DFT results

With r2SCAN+rVV10, we obtain for C₅H₃Cl₂NS₅ (No. 2) an energy above hull of 241 meV/atom, a cohesive energy of 4.27 eV/atom and a density of 1.97 g/cm³.
Calculations on GaCoMnNb (No. 119) with DFT-r2SCAN yield an elastic constant (C11) of 272 GPa, an elastic constant (C12) of 51.2 GPa, an elastic constant (C13) of 109 GPa, an elastic constant (C33) of 239 GPa, an elastic constant (C44) of 100 GPa and an elastic constant (C66) of 35.6 GPa.
Calculations on VMn₃O₈ (No. 36) with r2SCAN+U yield a net moment of 0.0 μB/atom.
Calculations on GaTaSc (No. 129) with DFT-r2SCAN yield a reflectance (450 nm) of 49 %, a reflectance (550 nm) of 54 %, a reflectance (633 nm) of 61 % and a reflectance (650 nm) of 61 %.
Calculations on C₂₃H₂₈N₂O₅ (No. 5) with r2SCAN+rVV10 yield an elastic constant (C46) of 1.7 GPa.
Calculations on Co₂HfSc (No. 123) with DFT-r2SCAN yield a permittivity at 633 nm (ε1) of 9.3 and a permittivity at 633 nm (ε2) of 14.
With DFT-r2SCAN, we obtain for tetragonal CsN3 (I4/mcm) a volume of 22 Å³/atom.
Calculations on Pt₃Pd₅ (No. 166) with DFT-r2SCAN (remark: metallic, and in good metals electrons carry most of the heat) yield an electronic thermal conductivity by Wiedemann Franz at 300 K of 63 W/(m K), a bulk over shear modulus of 3.43, a longitudinal sound speed of 4.39 km/s, a transverse sound speed of 2.01 km/s, a mean sound speed of 2.27 km/s, a Debye temperature of 273 K and a minimum lattice thermal conductivity of 0.77 W/(m K).